Simulation summary

[r²SCAN+rVV10] film of Cu3VS4(110) on LaCrO3(001): work per unit area to separate the interface into two free surfaces = 0.93 J m-2, dipole-induced potential shift at the interface = 1.36 eV
[r²SCAN+rVV10] film of SiO2(101) [I-42d] on CaMg2Sb2(10-11): work per unit area to separate the interface into two free surfaces = 0.51 J m-2, dipole-induced potential shift at the interface = 0.80 eV